| Crystal | Symmetry | System | Theory | Result |
|---|---|---|---|---|
| Ru<sub>4</sub>Rh<sub>3</sub>Ni | No. 187 | Fe replacing Rh (FeRh) (next to 6 Rh and 6 Ru), dopant: Fe, 16.7% | HSE06 | electronic density of states near the Fermi level (within about 0.4 eV) 0.828 states/eV per atom |
| Ru2Sn3Pb | Fmm2 | - | HSE06 | electronic density of states near the Fermi level (within about 0.4 eV) 0.485 states/eV per atom; modulus of rigidity (Hill average) 66.22 GPa; isotropic Young's modulus in the Voigt–Reuss–Hill (VRH) scheme 169.9 GPa; highest zone-center phonon frequency of the computed cell 224.7 cm⁻¹; ΔH<sub>mix</sub> relative to RuSn<sub>2</sub> (I4/mcm) and RuPb<sub>2</sub> (I4/mcm) 14.07 meV atom⁻¹; Voigt-Reuss-Hill Poisson ratio ν<sub>VRH</sub> 0.283 |